When the dissociation of an isolated HfH2Cl2 molecule into HfH2Cl and Cl⁻ upon capture of a free electron is calculated with PBE0-D3(BJ)//ωB97X-D3(BJ) (remark: not checked against measurements), the Eth (thermochemical, 0 K) is 1.95 eV.
When a Zn atom (bonded to 4 O at 1.90 to 2.09 Å) in amorphous Ga-Zn oxide (Ga:Zn = 1:2) (defect-free, quenched sample 2) is calculated with r2SCAN (remark: such values missed their lab check; a learned potential made the glass), the ⁶⁷Zn NQCC (C_Q) is 22.4 MHz and the electric-field-gradient (EFG) asymmetry η is 0.67.
When vacancy-assisted Al migration in IrO2 [#136] (Ir-site substitutional–vacancy pair, vacancy also on the Ir site) is calculated with optB86b-vdW on r2SCAN geometries (remark: the same calculation in r2SCAN missed its lab check), the activation energy of diffusion at a fixed vacancy concentration is 4.52 eV.
When an O atom (bonded to 1 In and 3 Zn; 3.02 Å from the defect) at an O vacancy holding two H (charge 0; as two H on metals; the missing O was bonded to 1 In and 3 Zn; nearest metals Zn at 2.1 Å, Zn at 2.1 Å, Zn at 2.3 Å, In at 2.3 Å and Zn at 3.2 Å) in amorphous In-Zn-O with In:Zn = 1:3 is calculated with r2SCAN (remark: not checked against measurements; a learned potential made the glass; with the core hole its sign may differ), the initial-state chemical shift of the O 1s binding energy from its mean in the defect-free film is 0.39 eV and the ΔEB(O 1s, initial state) with respect to the same site in the defect-free cell is 0.18 eV.
We ran PBEsol on Ca-Ta co-doped wurtzite AlN with 8.33% Ca and 4.17% Ta on the cation sites (σ = 0, monodomain, single SQS configuration, Al42Ca4Ta2N48) (remark: not checked against measurements) and found that its elastic constant C11 is 318 GPa, its elastic constant C12 is 131 GPa, its elastic constant C13 is 115 GPa, its elastic constant C33 is 276 GPa and its elastic constant C44 is 95 GPa.
We ran r2SCAN-D4//rev-vdW-DF2 on solid C12H24Si3 (SMILES C[Si](C)(C)C#C[Si](C)(C)C#C[Si](C)(C)C) (molecular crystal, space group Fdd2, 2 formula units per primitive cell) (remark: the same calculation in rev-vdW-DF2 missed its lab check on differences between like compounds) and found that its magnitude of the static lattice energy (vibrations neglected) is 102.9 kJ mol⁻¹, its sublimation enthalpy at 298 K from the static energy with a −2RT correction is 97.9 kJ mol⁻¹ and its D4 London dispersion contribution to the sublimation energy (no vibrations) is 69.6 kJ mol⁻¹.
We ran r2SCAN ΔSCF on an In atom (with a share of the trapped electrons; neighbours O at 2.14, 2.17, 2.19 and 2.46 Å; nearest metal Zn at 2.54 Å; 1.52 Å from the defect) at an O vacancy (charge 0; the missing O was bonded to 1 In and 3 Zn; nearest metals In at 1.5 Å, Zn at 1.5 Å, Zn at 2.4 Å, Zn at 2.9 Å and In at 3.5 Å) in amorphous In-Ga-Zn-O (In:Ga:Zn = 5:1:6) (remark: not checked against measurements; a learned potential made the glass; it may ionize in a larger cell) and found that its In 3d XPS binding energy shift vs. the mean over In atoms in the defect-free film is -0.51 eV.
We ran rev-vdW-DF2 on an adlayer of SiF on Si-terminated C54-TiSi2(111) (1.36 nm² cell) (remark: the surface itself rearranges; at best metastable in rev-vdW-DF2) and found that its φ (coverage 13.2 nm⁻²) is 6.30 eV and its mean net charge per adsorbate from Bader analysis, coverage 13.2 per nm² is -0.12 e.
We ran r2SCAN+rVV10//rev-vdW-DF2 on the reaction SiH2Cl* → SiHCl* + H* on Si-terminated tetragonal MoSi2(112) (remark: not checked against measurements) and found that its energy of reaction with all species adsorbed separately is -0.44 eV.
When the surface reaction CH3C(CH3)NH_ads → CH3C(CH3)N_ads + H_ads on single-crystal Mo(111) is calculated with RPBE//rev-vdW-DF2 (remark: not checked against measurements), the energy of reaction with all species adsorbed separately is -0.35 eV.
We ran LAK ΔSCF on r2SCAN geometries on an O atom (neighbours Ga at 1.83 Å (which has 5 O), Ga at 1.90 Å (4 O), Zn at 1.99 Å (4 O); 1.79 Å from the defect) at an O vacancy holding one H (charge -1; as H on metal; the missing O was bonded to 2 Ga and 2 Zn; nearest metals Ga at 1.4 Å, Ga at 1.7 Å, Ga at 2.1 Å, Ga at 3.0 Å and Ga at 3.6 Å) in amorphous Ga-Zn oxide (Ga:Zn = 5:1) (remark: not checked against measurements; a learned potential made the glass; metals trap two of the electrons, and in HSE06 such forms are almost never as stable as charge +1; without the cell's charged background, about 0.2 eV higher per unit of positive charge) and found that its O 1s XPS binding energy shift vs. the mean over O atoms in the defect-free film is -1.19 eV.
When O vacancy in the vicinity of the a-InGa3Zn2O8/a-Al2O3 interface (0.8 Å into the amorphous InGa3Zn2O8 from interface 2, total charge 0, reaction: the O vacancy + H2 → 2 H on its cations) is calculated with r2SCAN+rVV10 (remark: one path at one site in one model; not checked against measurements), the activation energy for the reverse reaction, Ea,r is 1.36 eV.
When a H_i-Mg_Ga pair in zinc-blende GaP [#216] (lowest formation energy configuration for each q) is calculated with HSE06 (remark: the pair may not be bound; it may have changed its form; not checked against measurements), the charge transition level ε(0/-2) relative to the VBM at -2% biaxial strain in the (001) plane, most favorable defect orientation is 1.704 eV, the charge transition level ε(0/-2) relative to the VBM at +2% biaxial strain in the (001) plane, most favorable defect orientation is 1.706 eV and the (0/-2) charge transition level above the VBM at -1% strain under uniaxial stress along [110], most favorable defect orientation is 1.732 eV.
We ran r2SCAN+rVV10 on a Pca2_1 HfO2 (101) slab in vacuum (8 cation layers) (c as polar axis, positive polar surface decorated with Cl⁻ and negative one with H⁺, areal density 1 per 36 Å² each) (remark: not checked against measurements) and found that its interlayer spacing between cation layers 1 and 2 (numbered from the positively polarized surface) is 1.626 Å, its interlayer spacing between cation layers 2 and 3 (numbered from the positively polarized surface) is 1.880 Å, its interlayer spacing between cation layers 3 and 4 (numbered from the positively polarized surface) is 1.756 Å, its interlayer spacing between cation layers 4 and 5 (numbered from the positively polarized surface) is 1.855 Å, its interlayer spacing between cation layers 5 and 6 (numbered from the positively polarized surface) is 1.774 Å and its interlayer spacing between cation layers 6 and 7 (numbered from the positively polarized surface) is 1.913 Å.
When a superlattice of alternating rutile TiO2 and GeO2 layers in the (100) orientation (alternating 5 and 1 cation planes, zero stress) is calculated with HSE06 on r2SCAN+rVV10 geometries (remark: not checked against measurements), the relative energy vs. 0.833 rutile TiO2 + 0.167 rutile GeO2 is 10.4 meV per formula unit.
We ran transition-state theory on r2SCAN+rVV10 on one CO2 molecule in porous organosilicate glass (SiCOH) with a CH3:Si ratio of 2:3 (Si27C18O45H54 model) (at the migration bottleneck of one glass model, centred 2.64 Å from the nearest atom before gas insertion, tightest contact 2.75 Å from guest C to host H) (remark: not checked against measurements; the glass is a bond-switching model; may hold only below about 10^5 Pa; one of the path's saddles is unconfirmed, so the barrier may be too low; a lower path may be missing; uncertain by an order of magnitude or more; a real film may be far more permeable) and found that its common logarithm of that cell's permeation coefficient in mol/(m s Pa) for a dilute gas at 25 °C is -11.2.
We ran HSE06 on r2SCAN geometries on an In atom (bonded to 6 O; to 5 O without the defect; 3.72 Å from the defect) at an O vacancy (charge +2; the missing O was bonded to 2 In and 1 Ga; nearest metals Ga at 2.5 Å, In at 2.5 Å, In at 2.6 Å, Ga at 2.7 Å and In at 3.4 Å) in amorphous In-Ga oxide (In:Ga = 1:1) (remark: such values missed their lab check, which had only other elements; a learned potential made the glass) and found that its ¹¹⁵In nuclear quadrupole coupling constant (C_Q) is -231 MHz.
When the reaction O-[C3H9Si]* + MoCp2H2 → O-MoH(C5H5)2* + [C3H9Si]H (MoCp2H2 = bis(cyclopentadienyl)dihydridomolybdenum) at a full inhibitor layer of (dimethylamino)trimethylsilane (bound by SiMe3(NMe2) + H* → SiC3H9* + C2H7N; 2.8 per nm²), less one molecule per cell, on amorphous SiO2 with 4.1 OH/nm² (A = 1.45 nm² per cell) is calculated with HSE06-D3(BJ)//r2SCAN+rVV10 (remark: not checked against measurements; from a constrained structure, not a true saddle; one patch of a glass that a learned potential made; the slab has a lower form), the ETS relative to the separated reactants is 2.65 eV and the activation barrier relative to the adsorbed state is 3.46 eV.
When a Li_Zn center in InGaZnO4 [#10] (Ga and Zn ordered in rows, charge +1, spin 1, about C1 symmetry, nucleus: In with 6 O at 2.15 to 2.26 Å, 3.09 Å from the atom with the most spin) is calculated with DD-PBE0 on HSE06 geometries, the quadrupolar coupling constant CQ of ¹¹⁵In is 203 MHz and the ∫(ρ↑ − ρ↓) dV over the atom's Voronoi cell is -0.003 electrons.
We ran r2SCAN on an interstitial O at the Σ5 symmetric tilt grain boundary (310)[001] in NiSi2 with the fluorite (CaF2) structure (ground-state interstitial site, Γ = 1/0.92 atoms/nm²) (remark: not checked against measurements) and found that its segregation energy from the NiSi2 lattice interior, interstitial reference site (negative = stable segregation) is -1.72 eV.
We ran PBEsol + Boltzmann transport with a constant mean free path on YCI [C2/m] (r2SCAN structure, axes b < a < c) (remark: the same calculation in r2SCAN missed its lab check; without dispersion, so weakly bound layers or chains may lie too far apart; so anisotropic that a polycrystal's value can lie far from the mean; numerically unsure, as it hardly conducts in one direction) and found that its 1/(e·abs(mean RH)) at 295 K is 0.242 ×10²² cm⁻³.
We ran RPBE + Boltzmann transport with electron-phonon scattering on BaPdAs [#187] (remark: the same calculation in r2SCAN missed its lab check on Hall coefficients for a constant mean free path; without dispersion, so weakly bound layers or chains may lie too far apart; so anisotropic that a polycrystal's value can lie far from the mean) and found that its ordinary RH at 295 K (H ∥ a, low-field limit, negative if electron-like) is 4.71 ×10⁻¹⁰ m³/C, its normal Hall coefficient at 295 K in a weak magnetic field parallel to c (negative for n-type conduction) is 5.70 ×10⁻¹⁰ m³/C, its low-field ordinary Hall constant at 295 K, averaged over field directions (positive if hole-like) is 5.04 ×10⁻¹⁰ m³/C and its μ_Hall (295 K, e-ph scattering only, from direction-averaged quantities) is 14 cm²/(V s).
We ran HSE06 on a V_P center in ZB InP (net magnetization 0 μB (q = +1), 1 μB (q = 0)) (remark: one charge is never the lowest (negative U); such energies were too low in their lab check) and found that its vertical photoionization energy for electron emission from charge state 0 is 0.48 eV and its Eem^vert (h⁺ capture, initial q = 0) is 0.87 eV.
We ran r2SCAN+rVV10//rev-vdW-DF2 on SiH2Cl2_ads → SiHCl2_ads + H_ads on silicon-terminated Mo3Si(110) (remark: not checked against measurements) and found that its energy of reaction with all species adsorbed separately is 0.29 eV.
We ran r2SCAN+rVV10 on the etch step (*Si)SiCl3 + Cl2(g) → *SiCl + SiCl4(g) (Cl2 breaking the last Si-Si back bond; once the site has reacted with 2 Cl2; Ge in place of one of the site's Si neighbours) on dimer-reconstructed Si(100)-(2×1) surface with each dimer atom capped by one Cl (surface area of 1.18 nm² per cell) (remark: includes the strain of a crowded layer) and found that its zero-point vibrational energy correction to the overall reaction energy, separated reactants to separated products is 0.05 eV.
We ran scalar-relativistic r2SCAN on an isolated neutral Li–Zr atom pair (lowest-energy state found, separate α and β spatial orbitals) and found that its S² expectation value at an internuclear distance of 1.4 Å is 1.17, its S² expectation value at an internuclear distance of 1.5 Å is 1.20, its S² expectation value at an internuclear distance of 1.6 Å is 3.80, its S² expectation value at an internuclear distance of 1.8 Å is 8.75, its S² expectation value at an internuclear distance of 2 Å is 8.75 and its S² expectation value at an internuclear distance of 2.2 Å is 3.86.
We ran rev-vdW-DF2//r2SCAN+rVV10 on HF adsorbed on a bare amorphous Al2O3 slab (molecularly adsorbed at 0.90 per nm²) (remark: not checked against measurements; one small patch, and a learned potential made the glass; at best metastable, as a reacted form is lower in r2SCAN+rVV10) and found that its adsorption energy, negative when adsorption is favourable is -0.90 eV.
We ran RPBE ΔSCF on r2SCAN+rVV10 geometries on an N atom (bonded to 3 Cu of the surface) of adsorbed atomic N on pristine copper (111) substrate (1.14 nm⁻² coverage) (remark: not checked against measurements) and found that its N 1s chemical shift from nitrogen bonded to 3 H in the free NH3 molecule, vacuum-referenced by adding the adsorbate-free surface's work function is -5.14 eV.
We ran LAK on r2SCAN geometries on a Ga atom (neighbours O at 1.83, 1.84, 1.88 and 1.96 Å; nearest metal Zn at 2.91 Å; 2.88 Å from the defect) at interstitial H (charge +1; as a hydroxyl; nearest metals In at 2.6 Å, In at 2.7 Å, Ga at 2.9 Å, In at 3.0 Å and Ga at 3.1 Å) in amorphous In-Ga-Zn oxide (In:Ga:Zn = 3:1:2) (remark: such values missed their lab check; a learned potential made the glass; the sign means little, as η is near 1) and found that its ⁷¹Ga QCC (C_Q) is -24.2 MHz and its electric-field-gradient (EFG) asymmetry η is 0.97.
We ran HSE06 on r2SCAN+rVV10 geometries on layered hexagonal AlN doped with 20.8 cat% Sc, held flat (σ = 0, single SQS configuration, Al38Sc10N48) (remark: not checked against measurements) and found that its energy relative to the wurtzite phase is 131.6 meV per formula unit.
When the gas-phase ion-pair formation e⁻ + GaCl(OiPr) → Ga(OiPr)⁺ + Cl⁻ + e⁻ is calculated with B2GP-PLYP-D3(BJ)//ωB97X-D3(BJ) (remark: not checked against measurements), the Eth (thermochemical, 0 K) is 7.50 eV.
We ran scalar-relativistic Hartree-Fock on an isolated neutral Si–Sb atom pair (energy: CM frame, scattering: classical, potential: repulsive part, state: lowest found) (remark: not checked against measurements) and found that its cross section for momentum transfer at an energy of 100 eV is 4.08 Å², its cross section for momentum transfer at an energy of 300 eV is 2.42 Å² and its cross section for momentum transfer at an energy of 1000 eV is 1.25 Å².